| Compound | System | Theory | Remark | Result |
|---|---|---|---|---|
| the aqueous cleavage of the Ta-O bond of TaO(OH)2-OTaO(OH)2 (a cluster model of Ta2O5) by acid hydrolysis with H3O⁺ | 6 further explicit waters, etchant at 1 mol/L, hydrolysis | PBE0-D3(BJ)/SMD//B3LYP-D4 | this method missed its lab check; includes the metal's uptake of water; the metal may hold too few waters; forms with a further bridge, which can be much lower, were left out | Gibbs energy of the reactant complex relative to the separated reactants (25 °C) -86.1 kJ/mol; Gibbs energy of the transition state relative to the separated reactants (Ta-O breaks, 25 °C) -0.8 kJ/mol; Gibbs energy of the product complex relative to the separated reactants (25 °C) -42.4 kJ/mol |
| aqueous oxidation of the Si-Si bond of Si(GeH3)(SiH3)(OH)-SiH3 (a cluster model of SiGe) by peracetic acid | 3 further explicit waters, etchant at 1 mol/L, multistep oxidation | LC-ωPBE-D3(BJ)/SMD//B3LYP-D4 | this method missed its lab check | Gibbs energy of the reactant complex relative to the separated reactants (25 °C) 22.1 kJ/mol; Gibbs energy of the first transition state relative to the separated reactants (Si-O forms and 2 H transfers, 25 °C) 84.6 kJ/mol; Gibbs energy of the first intermediate relative to the separated reactants (adduct, 25 °C) 81.7 kJ/mol; Gibbs energy of the second transition state relative to the separated reactants (H transfer, 25 °C) 84.6 kJ/mol; Gibbs energy of the second intermediate relative to the separated reactants (adduct, 25 °C) 81.8 kJ/mol; Gibbs energy of the third transition state relative to the separated reactants (Si-O forms, Si-Si breaks, O-O breaks and 3 H transfers, 25 °C) 112.3 kJ/mol |
| Ge–O bond cleavage in Ge(OH)3-OGeH3 (a cluster model of GeO2) by H2O2 in aqueous solution with the reagent's O–O bond left intact | 3 further explicit waters, etchant at 1 mol/L, associative path | r2SCAN-D4/SMD//B3LYP-D4 | this method missed its lab check | Gibbs energy of the reactant complex relative to the separated reactants (25 °C) 12.4 kJ/mol; Gibbs energy of the first intermediate relative to the separated reactants (adduct, 25 °C) 37.7 kJ/mol; Gibbs energy of the second transition state relative to the separated reactants (H transfer, 25 °C) 37.0 kJ/mol; Gibbs energy of the second intermediate relative to the separated reactants (adduct, 25 °C) 34.7 kJ/mol; Gibbs energy of the third intermediate relative to the separated reactants (adduct, 25 °C) 29.3 kJ/mol; Gibbs energy of the fourth transition state relative to the separated reactants (Ge-O breaks, 25 °C) 41.5 kJ/mol |
| Si-N cleavage reaction in the SiN_x wet etch by aqueous HF (model cluster Si(NHSiH3)2(NH2)-NHSiH3) | 3 further explicit waters, etchant at 1 mol/L, associative path | r2SCAN-D4/SMD//B3LYP-D4 | this method missed its lab check | Gibbs energy of the reactant complex relative to the separated reactants (25 °C) -5.3 kJ/mol; Gibbs energy of the first transition state relative to the separated reactants (Si-F forms, 25 °C) 15.5 kJ/mol; Gibbs energy of the first intermediate relative to the separated reactants (adduct, 25 °C) -46.2 kJ/mol; Gibbs energy of the second transition state relative to the separated reactants (2 H transfers, 25 °C) 13.2 kJ/mol; Gibbs energy of the second intermediate relative to the separated reactants (adduct, 25 °C) -14.5 kJ/mol; Gibbs energy of the third transition state relative to the separated reactants (Si-N breaks, 25 °C) -2.8 kJ/mol |
| aqueous cleavage of the Si-H bond of Si(BH3⁻)(SiH3)(OH)-H (a cluster model of silicon with boron) by HF | 3 further explicit waters, etchant at 1 mol/L, associative path | DLPNO-CCSD(T)/CBS//B3LYP-D4 plus ωB97M-V/SMD solvation | this method missed its lab check | Gibbs energy of the reactant complex relative to the separated reactants (25 °C) 23.5 kJ/mol; Gibbs energy of the first transition state relative to the separated reactants (Si-F forms and H transfer, 25 °C) 101.4 kJ/mol; Gibbs energy of the intermediate relative to the separated reactants (adduct, 25 °C) 96.8 kJ/mol; Gibbs energy of the second transition state relative to the separated reactants (Si-H breaks and 3 H transfers, 25 °C) 123.3 kJ/mol; Gibbs energy of the product complex relative to the separated reactants (25 °C) -79.1 kJ/mol |
| H3O⁺-assisted Si–O bond cleavage by H3PO4 in the low-k organosilicate cluster model Si(CH3)(OH)2-OSiH3 in aqueous solution | 3 further explicit waters, etchant at 1 mol/L, its parts already together, associative path | ωB97M-V/SMD//B3LYP-D4 | this method missed its lab check | Gibbs energy of the reactant complex relative to the separated reactants (25 °C) 13.4 kJ/mol; Gibbs energy of the first transition state relative to the separated reactants (Si-O forms and H transfer, 25 °C) 73.6 kJ/mol; Gibbs energy of the intermediate relative to the separated reactants (adduct, 25 °C) 69.5 kJ/mol; Gibbs energy of the second transition state relative to the separated reactants (Si-O breaks and H transfer, 25 °C) 75.3 kJ/mol; Gibbs energy of the product complex relative to the separated reactants (25 °C) 32.5 kJ/mol |
| rupture of the B–O bond of B(OH)2-OSi(OH)3 (a molecular model of borosilicate glass) by the NH2O⁻ anion in water | 3 further explicit waters, etchant at 1 mol/L, associative path | ωB97M-V/C-PCM//B3LYP-D4 | this method missed its lab check | Gibbs energy of the reactant complex relative to the separated reactants (25 °C) -50.7 kJ/mol; Gibbs energy of the first transition state relative to the separated reactants (B-O forms, 25 °C) -3.9 kJ/mol; Gibbs energy of the intermediate relative to the separated reactants (adduct, 25 °C) -51.5 kJ/mol; Gibbs energy of the second transition state relative to the separated reactants (B-O breaks, 25 °C) -4.4 kJ/mol; Gibbs energy of the product complex relative to the separated reactants (25 °C) -9.8 kJ/mol |
| splitting of the silicon model compound Si(SiH3)2(OH)-SiH3 at the Si-Si bond by HF in water | no further explicit waters, etchant at 1 mol/L, direct path with no adduct | ωB97M-V/C-PCM//B3LYP-D4 | this method missed its lab check | Gibbs energy of the reactant complex relative to the separated reactants (25 °C) 4.6 kJ/mol; Gibbs energy of the transition state relative to the separated reactants (Si-F forms, Si-Si breaks and H transfer, 25 °C) 163.1 kJ/mol; Gibbs energy of the product complex relative to the separated reactants (25 °C) -106.6 kJ/mol |
| aqueous reaction in which HF breaks the Ge-Ge bond of the Ge model cluster Ge(GeH3)2F-GeH3 | 3 further explicit waters, etchant at 1 mol/L, direct path with no adduct | PBE0-D3(BJ)/SMD//B3LYP-D4 | this method missed its lab check | Gibbs energy of the reactant complex relative to the separated reactants (25 °C) 20.7 kJ/mol; Gibbs energy of the transition state relative to the separated reactants (Ge-F forms, Ge-Ge breaks and 4 H transfers, 25 °C) 152.2 kJ/mol; Gibbs energy of the product complex relative to the separated reactants (25 °C) 34.6 kJ/mol |
| the aqueous cleavage of the Si-As bond of SiH2(OH)-AsH2 (a cluster model of arsenic-doped silicon) by OH⁻ | 3 further explicit waters, etchant at 1 mol/L, associative path | PBE0-D3(BJ)/SMD//B3LYP-D4 | this method missed its lab check | Gibbs energy of the reactant complex relative to the separated reactants (25 °C) -13.5 kJ/mol; Gibbs energy of the first transition state relative to the separated reactants (Si-O forms and H transfer, 25 °C) 43.6 kJ/mol; Gibbs energy of the first intermediate relative to the separated reactants (adduct, 25 °C) 3.2 kJ/mol; Gibbs energy of the second intermediate relative to the separated reactants (with the bond broken and a new group on the center, 25 °C) -33.8 kJ/mol; Gibbs energy of the third transition state relative to the separated reactants (H transfer, 25 °C) -17.2 kJ/mol; Gibbs energy of the product complex relative to the separated reactants (25 °C) -61.9 kJ/mol |
| H3O⁺-assisted cleavage of the Si–O bond by HF in water for the SiF3-OSi(OH)3 cluster model of SiO2 | 3 further explicit waters, etchant at 1 mol/L, its parts already together, associative path | LC-ωPBE-D3(BJ)/SMD//B3LYP-D4 | this method missed its lab check | Gibbs energy of the reactant complex relative to the separated reactants (25 °C) 24.3 kJ/mol; Gibbs energy of the first transition state relative to the separated reactants (Si-F forms, 25 °C) 40.1 kJ/mol; Gibbs energy of the first intermediate relative to the separated reactants (adduct, 25 °C) 20.5 kJ/mol; Gibbs energy of the second transition state relative to the separated reactants (Si-O forms, 25 °C) 44.4 kJ/mol; Gibbs energy of the second intermediate relative to the separated reactants (adduct, 25 °C) 28.1 kJ/mol; Gibbs energy of the third transition state relative to the separated reactants (H transfer, 25 °C) 30.0 kJ/mol |
| Si-C bond-breaking step in wet etching of low-k SiCOH (modeled by the Si(OH)2F-CH3 cluster) by aqueous HF2⁻ | 3 further explicit waters, etchant at 1 mol/L, direct path with no adduct | ωB97M-V/SMD//B3LYP-D4 | this method missed its lab check | Gibbs energy of the reactant complex relative to the separated reactants (25 °C) 9.8 kJ/mol; Gibbs energy of the transition state relative to the separated reactants (Si-F forms, Si-C breaks and H transfer, 25 °C) 142.7 kJ/mol; Gibbs energy of the product complex relative to the separated reactants (25 °C) -101.1 kJ/mol |